{"compound": "CoPt2Ge4", "space_group": "C2/m", "method": "MACE-MPA-0 (machine-learned potential)", "formation energy [eV/atom]": -0.34}